Computed values

| Compound | Space group | Case | Method | Remark | Result |
|---|---|---|---|---|---|
| CrZn4 | I4/m | (110) surface, 8.4 Å film | DFT-PBEsol | - | surface energy per unit area 1.13 J/m2 |
| AuAsTe | No. 62 | neutral arsenic interstitial, 24-atom cell | DFT-HSE06 | - | electronic density of states near the Fermi level (within about 0.4 eV) 0.234 states/eV per atom |
| Pb$_4$O$_2$SBr$_2$ | No. 12 | (010) surface, 4.1 Å film | DFT-HSE06 | - | electron affinity (EA) 2.53 eV |
| BaSrBiCl | No. 8 | - | DFT-PBEsol | doubtful | electron band mass 0.39 m₀ |